First-principles data

formula	symmetry	case	method	remark	result
hexagonal Co5Mo	P-62m	(10-10) face, 3.8 Å film	DFT-r2SCAN	-	vacuum work function 4.42 eV
orthorhombic Ag3Au2	Immm	-	DFT-PBEsol	-	density of states within about 0.2 eV of the Fermi energy 0.259 states/eV per atom
half-Heusler MgPtSn	-	neutral Mg_{i}, 24-atom cell	DFT-PBEsol	-	density of states within about 0.4 eV of the Fermi energy 0.398 states/eV per atom
cubic AlCuHfIr	F-43m	(110) face, 11.0 Å film	DFT-HSE06	-	density of states within about 0.2 eV of the Fermi energy 0.384 states/eV per atom
tetragonal Al4AsPSb2	I-4	Be_{Al}, 1 in 16	DFT-PBEsol	-	calculated maximum gap around the Fermi energy 0.991 eV; calculated energy gap between occupied and unoccupied states 0.000 eV
monoclinic CoMn2Pd8	C2/m	-	DFT-PBEsol	doubtful	density of states within about 0.4 eV of the Fermi energy 1.056 states/eV per atom; spin polarization ratio near the Fermi energy -2.49 %; largest local spin magnetic moment μ_spin 3.723 μB
monoclinic AgCuFeO4	C2/c	-	DFT-PBEsol	-	density of states within about 0.4 eV of the Fermi energy 0.499 states/eV per atom; spin polarization ratio near the Fermi energy -42.83 %; largest local spin magnetic moment μ_spin 1.837 μB
trigonal Mo2S8SnV	P3m1	Bi_{Mo} (site 1 of 2), 1 in 6	rVV10	-	energy of substitution 4.00 eV
orthorhombic B6V5	Cmmm	Fe_{V} (site 2 of 3), 1 in 20	DFT-PBEsol	-	density of states within about 0.4 eV of the Fermi energy 0.407 states/eV per atom; spin polarization ratio near the Fermi energy 0.08 %; total magnetization of the cell 1.703 μB; largest local spin magnetic moment μ_spin 1.308 μB
BaCu4O4	P4/nbm	La substituting for Ba, 1 in 4	DFT-r2SCAN	-	density of states within about 0.4 eV of the Fermi energy 0.525 states/eV per atom; spin polarization ratio near the Fermi energy -30.26 %; total magnetization of the cell 6.968 μB; largest local spin magnetic moment μ_spin 0.356 μB
cubic Cu3Pt	Pm-3m	substitutional vanadium impurity at the platinum site, 1 in 8	DFT-r2SCAN	doubtful	total magnetization of the cell 3.374 μB
tetragonal Ta2VW3	P4/mmm	-	DFT-r2SCAN	-	length of lattice vector a 3.180 angstrom; lattice constant c 9.521 angstrom; density 16.64 g/cm^3; avg. NN distance r_NN 2.735 angstrom; separation of the closest pair of atoms 2.698 angstrom
tetragonal Au4Sc5Zr	P4/mmm	(110) face, 7.0 Å film	DFT-r2SCAN	-	vacuum work function 3.50 eV
orthorhombic S3Ti	Cmcm	atomically thin sheet, 1 layer	HSE06+D3	-	electron affinity 4.66 eV
cobaltite (AsCoS)	-	(010) face, 5.5 Å film	DFT (LDA)	-	electron affinity 4.67 eV
trigonal LiNaS4Ta2	P-3m1	neutral Ta_{Na}, 72-atom cell	DD-RSH-CAM	-	calculated maximum gap around the Fermi energy 0.779 eV; calculated energy gap between occupied and unoccupied states 0.779 eV
rhombohedral GaS3Te4Y8	R-3m	neutral Va_{Y} (3-fold site), 32-atom cell	DFT-PBEsol	-	density of states within about 0.4 eV of the Fermi energy 0.376 states/eV per atom
SC16 AsGa	-	Fe_{Ga}, 1 in 16	DFT-r2SCAN	-	total magnetization of the cell 4.928 μB; largest local spin magnetic moment μ_spin 3.515 μB
tetragonal C2Hf2N3Zr3	I4/mmm	-	DFT-HSE06	doubtful: it includes the strain energy of another functional's geometry	formation enthalpy -1.57 eV/atom
tetragonal CHf3N2	P4/mmm	neutral Va_{N} (site 2 of 3), 48-atom cell, from the pure elements	SG4	doubtful: it includes the strain energy of another functional's geometry	E_form 3.43 eV
hexagonal Cr6MgP4	P-6m2	neutral Cr_{P} (6-fold site), 33-atom cell	TASK	doubtful	density of states within about 0.4 eV of the Fermi energy 0.663 states/eV per atom; spin polarization ratio near the Fermi energy 16.19 %; total magnetization of the cell 30.18 μB; largest local spin magnetic moment μ_spin 2.829 μB
tetragonal CdSn4Te5	I4/m	-	DFT-PBEsol	-	length of lattice vector a 9.837 angstrom; lattice constant c 6.238 angstrom; density 6.741 g/cm^3; avg. NN distance r_NN 3.067 angstrom; separation of the closest pair of atoms 3.035 angstrom
MgHfAs2	R3m	(11-20) surface, 7.6 Å film	DFT-PBEsol	-	density of states within about 0.2 eV of the Fermi energy 0.199 states/eV per atom
CaP2N4	Cc	Sb substituting for P (site 2 of 2), 1 in 8	DFT-PBEsol	-	energy of substitution 4.12 eV